Cd2SrAs2 (P-3m1, trigonal), (01-11) slab; r²SCAN+rVV10; E_surf: 0.59 J m-2
GaBeBO4 (R-3, rhombohedral), (11-20) slab; DFT (r2SCAN); E_surf: 1.03 J m-2
CuCO2BF4 (C2, monoclinic), (111) slab; r²SCAN+U+rVV10; E_surf: 0.03 J m-2
Nb4Ti2Hf (R-3m, rhombohedral), (10-17) slab; DFT (r2SCAN); E_surf: 1.99 J m-2
BeLiSb (R3m, rhombohedral), (11-20) slab; r²SCAN+rVV10; E_surf: 0.86 J m-2
Pb2Ce2N2Se3 (R-3m), (10-14) surface; DFT (r2SCAN); E_surf: 0.44 J m-2
HfScPS2 (P3m1, trigonal), (11-20) slab; DFT (r2SCAN); E_surf: 1.03 J m-2
PtCo2Cs2Te6 (P21/c, monoclinic), (100) slab, no spin; DFT (r2SCAN); E_surf: 0.20 J m-2
ScTi3Zn4 (Im-3m), (211) surface; DFT (PBEsol); E_surf: 1.97 J m-2
HgAl2SiSb4 (I-42m), (211) surface; DFT (r2SCAN) (remark: may be polar); E_surf: 0.65 J m-2
In2GeS (Pna21), (210) surface; DFT (r2SCAN); E_surf: 0.52 J m-2
6H-TiBaO3, (11-21) slab; DFT (r2SCAN); E_surf: 1.31 J m-2
SnGe7B24 (Cm, monoclinic), (120) slab; DFT (r2SCAN) (remark: may be polar); E_surf: 2.09 J m-2
Zn2CdO3 (Imm2, orthorhombic), (010) slab; DFT (r2SCAN); E_surf: 1.08 J m-2
Zn9Pd8 (Immm, orthorhombic), (110) slab; DFT (r2SCAN); E_surf: 1.31 J m-2
TiAlCaN3 (Cc, monoclinic), (100) slab; DFT (PBEsol) (remark: may be polar); E_surf: 1.66 J m-2
RhOs3SrB4 (Pc, monoclinic), (30-1) slab; DFT (r2SCAN); E_surf: 1.97 J m-2
Bi2Ca3O8 (I41/a, tetragonal), (112) slab; DFT (r2SCAN); E_surf: 0.93 J m-2
Tl2ZnSiTe4 (I-42m), (110) surface; DFT (r2SCAN) (remark: may be polar); E_surf: 0.43 J m-2
Al4Cu12Ge3SiS20 (P1, triclinic), (101) slab; DFT (r2SCAN) (remark: may be polar); E_surf: 0.57 J m-2
Te8Se (C2, monoclinic), (101) slab; DFT (r2SCAN); E_surf: 0.09 J m-2
TeSe (P1), (010) surface; r²SCAN+rVV10; E_surf: 0.22 J m-2
PdBiLa4Se3 (R3m, rhombohedral), (11-20) slab; r²SCAN+rVV10; E_surf: 0.77 J m-2
Ge4Te5 (P-3m1, trigonal), (0001) slab; DFT (r2SCAN); E_surf: 0.05 J m-2
TaCsS3 (P63/mmc, hexagonal), (11-22) slab; r²SCAN+rVV10 (remark: perhaps lowered by a distortion); E_surf: 0.26 J m-2
Mo3C2 (Pnnm, orthorhombic), (100) slab; DFT (r2SCAN); E_surf: 2.49 J m-2
La4BaSi3O13 (P21/m, monoclinic), (011) slab; DFT (r2SCAN); E_surf: 0.94 J m-2
Ti5GeN4 (P63/mmc), (10-13) surface; DFT (r2SCAN); E_surf: 2.10 J m-2
Al2FeSi (P42/mnm, tetragonal), (101) slab; DFT (r2SCAN); E_surf: 1.48 J m-2
AgCuP4 (P21, monoclinic), (100) slab; DFT (r2SCAN); E_surf: 0.40 J m-2
PbSr3O (P63/mmc, hexagonal), (10-11) slab; DFT (r2SCAN) (remark: may be polar); E_surf: 0.71 J m-2
SnNb12Ge3 (P-1, triclinic), (1-10) slab; DFT (r2SCAN); E_surf: 1.68 J m-2